{"compound": "Ta2Zn3Pt3", "space_group": "Pmc21", "system": "2 + 2 superlattice", "method": "r²SCAN+SOC", "formation enthalpy [eV/atom]": -0.32}
{"compound": "Co2Mn", "space_group": "Fd-3m", "method": "DFT-r2SCAN", "near-Fermi-level density of states (DOS, window half-width ≈ 0.4 eV) [states/eV per atom]": 0.752, "spin polarization around the Fermi energy [%]": -62.67, "largest local magnetic moment (spin contribution) [μ_B]": 3.783}
{"compound": "Sn4S2Se5Te", "space_group": "P3m1", "method": "rev-vdW-DF2", "formation enthalpy [eV/atom]": -0.33}
{"compound": "HfTiW4N2", "space_group": "P4mm", "system": "1 + 1 superlattice", "method": "rev-vdW-DF2", "near-Fermi-level density of states (DOS, window half-width ≈ 0.4 eV) [states/eV per atom]": 0.588}
{"compound": "Li2Eu2Te2HF", "space_group": "P2_1/m", "system": "periodic 2/2 multilayer", "method": "PBEsol0", "theoretical Eg [eV]": 2.58}
{"compound": "MgIrZn", "space_group": "Amm2", "method": "MGGAC", "near-Fermi-level density of states (DOS, window half-width ≈ 0.4 eV) [states/eV per atom]": 0.257}
{"compound": "CrNi3", "space_group": "P4/mmm", "method": "PET-OMat-S (machine-learned potential)", "volume [Å^3/atom]": 10.8}
{"compound": "SnPb2MgS4", "space_group": "C2/m", "method": "DFT-r2SCAN", "directionally averaged hole effective mass (harmonic mean) [m₀]": 0.265}
{"compound": "NiPtAu2Ag4", "space_group": "Pm", "system": "1 + 1 superlattice", "method": "DFT-r2SCAN", "formation enthalpy [eV/atom]": 0.05}
{"compound": "Bi4InAlSr2", "space_group": "P4/mmm", "system": "periodic 1/1 multilayer", "method": "r²SCAN+D4", "volume [Å^3/atom]": 30.1}
{"compound": "Mg3ZnSe2S2", "space_group": "Cmm2", "system": "1 + 1 superlattice", "method": "WC", "median optical transition energy [eV]": 6.051}
{"compound": "Hf2TeSe", "space_group": "Pmc21", "method": "vdW-DF-cx", "remark": "doubtful: it includes the strain energy of another functional's geometry", "formation enthalpy [eV/atom]": -0.85}
{"compound": "SrCaMg2Cu4", "space_group": "P4/mmm", "system": "2 + 2 superlattice", "method": "SCAN+rVV10", "remark": "doubtful: it includes the strain energy of another functional's geometry", "formation enthalpy [eV/atom]": -0.02}
{"compound": "Hf3Zr3FeSe2", "space_group": "P-62m", "system": "1 + 1 superlattice", "method": "HSE12", "volume [Å^3/atom]": 18.9}
{"compound": "MnCuNaTeSe", "space_group": "P3m1", "system": "periodic 1/1 multilayer", "method": "SevenNet-0 (machine-learned potential)", "formation enthalpy [eV/atom]": -0.48}
{"compound": "PdPtSi", "space_group": "P4/nmm", "system": "1 + 1 superlattice", "method": "SCAN", "near-Fermi-level density of states (DOS, window half-width ≈ 0.4 eV) [states/eV per atom]": 0.298}
{"compound": "Zr4CN2", "space_group": "I-4m2", "method": "PET-MAD-S 1.6 (machine-learned potential)", "formation enthalpy [eV/atom]": -1.53}
{"compound": "Ti3S", "space_group": "Cmcm", "method": "PET-OMAD-S (machine-learned potential)", "bulk modulus B0 [GPa]": 131}
{"compound": "NiMnPdCo", "space_group": "R-3m", "system": "periodic 4/4 multilayer", "method": "SevenNet-l3i5 (machine-learned potential)", "formation enthalpy [eV/atom]": 0.10}
{"compound": "ordered Al0.5Ga0.5N", "space_group": "P3m1", "system": "periodic 2/2 multilayer", "method": "DFT-PBEsol", "volume [Å^3/atom]": 10.9}
{"compound": "Pd3Co", "space_group": "P6_3/mmc", "method": "DFT-r2SCAN", "near-Fermi-level density of states (DOS, window half-width ≈ 0.4 eV) [states/eV per atom]": 1.041, "spin polarization around the Fermi energy [%]": -62.46, "largest local magnetic moment (spin contribution) [μ_B]": 2.281, "observed": "Pd3Co (phase not stated): ordered moment 2 μB (for Co, neutron diffraction)"}
{"compound": "Po2Bi2S", "system": "atomically thin sheet, two monolayers stacked with a 180° twist, polonium above polonium", "method": "r²SCAN+D4", "E_vac − E_CBM [eV]": 4.29}
{"compound": "TaIr5", "space_group": "Cmmm", "method": "DFT-r2SCAN", "near-Fermi-level density of states (DOS, window half-width ≈ 0.4 eV) [states/eV per atom]": 0.617}
{"compound": "Co2TiAsP", "space_group": "P3m1", "system": "periodic 3/3 multilayer", "method": "mBEEF", "remark": "doubtful: the average over energy may be far from the value at the Fermi level itself, and can even change the other way", "near-Fermi-level density of states (DOS, window half-width ≈ 0.4 eV) [states/eV per atom]": 0.717}
{"compound": "Pb2CdHgS3Se", "space_group": "R3m", "system": "1 + 1 superlattice", "method": "DFT-PBEsol", "formation enthalpy [eV/atom]": -0.40}
{"compound": "Zr4IrCu", "space_group": "P4/mmm", "method": "r²SCAN+SOC", "formation enthalpy [eV/atom]": -0.38}
{"compound": "Al4In2YGd", "space_group": "P4/mmm", "system": "periodic 2/2 multilayer", "method": "DFT-HSE06", "theoretical Eg [eV]": 0.00}
{"compound": "AlNaTe2", "space_group": "P-3m1", "method": "MACE-MPA-0 (machine-learned potential)", "isotropic shear modulus μ (Hill approximation) [GPa]": 17.84, "polycrystalline Young's modulus (Hill) [GPa]": 45.16, "c11 [GPa]": 68.84, "c12 [GPa]": 27.40, "c13 [GPa]": 13.73, "c33 [GPa]": 49.36}
{"compound": "Hf3Zr3PtPd", "space_group": "R3", "system": "1 + 1 superlattice", "method": "r²SCAN-L", "remark": "doubtful: it includes the strain energy of another functional's geometry", "formation enthalpy [eV/atom]": -0.37}
{"compound": "YPtNiIn", "space_group": "P63mc", "method": "MACE-MPA-0 (machine-learned potential)", "bulk modulus B0 [GPa]": 105}
{"compound": "NiCoLa2", "space_group": "P-3m1", "system": "periodic 1/1 multilayer", "method": "DFT-PBEsol", "density [g/cm^3]": 7.626, "average distance from each atom to its closest neighbor [Å]": 2.660, "cell length a [Å]": 4.493, "c [Å]": 4.925, "mean bond length at the Co site for 2-fold coordination [Å]": 2.463, "mean bond length at the Ni site for 2-fold coordination [Å]": 2.463}
{"compound": "TaZrSiGe3", "space_group": "Pmm2", "system": "periodic 2/2 multilayer", "method": "DFT-r2SCAN", "mean bond length at the Zr site for 10-fold coordination [Å]": 2.932}